La_Hf–V_O pair at the 180° (110) DW in polar o-phase HfO2 (Pca2_1), with the tetragonal pattern reversed and the polar layers in register, charge +1, defect at (0, 0, 0) and (0.25, -0.25, 0.25) of the non-polar parent's cell, 3-fold O site, one defect per 73 Å² of wall by r2SCAN+rVV10 (remark: not checked against measurements; uncorrected for its images' field, which can attract the wall) → absolute value of the defect energy difference between the two domains 0.001 eV
Al_Zr–V_O pair at the 180° (100) DW in polar o-phase ZrO2 (Pca2_1), DW with no tetragonal-mode reversal or polar-layer shift, charge state +1, complex at (0, 0, 0) and (0.25, -0.25, 0.25) of the nonpolar parent, 3-coordinate O site, 51 Å² of DW per complex by PBEsol on r2SCAN+rVV10 geometries (remark: not checked against measurements; the defect partly reverses its neighbours; uncorrected for its images' field, which can attract the wall) → absolute value of the defect energy difference between the two domains 0.228 eV
O vacancy at the 180° domain wall on (100) in polar orthorhombic (Pca2₁) Hf0.5Zr0.5O2, tetragonal pattern: kept, polar layers: in register, cation order: alternating planes along c, defect charge: 0, position in nonpolar parent cell: (0.25, 0.75, 0.25), O site coordination: 3, wall area per defect: 51 Å² by LDA on r2SCAN+rVV10 geometries (remark: not checked against measurements) → absolute value of the defect energy difference between the two domains 0.008 eV
Y_Hf–V_O pair at the 180° (010) DW in polar o-phase HfO2 (Pca2_1), tetragonal distortion in antiphase across a Pbca-like boundary, polar layers not offset, net charge +1, pair at nonpolar parent coordinates (0, 0, 0) and (-0.25, -0.25, 0.25), O site of coordination number 3, 53 Å² of boundary per pair by LDA on r2SCAN+rVV10 geometries (remark: not checked against measurements; uncorrected for its images' field, which can attract the wall; the defect changes its form as the wall passes) → absolute value of the defect energy difference between the two domains 0.000 eV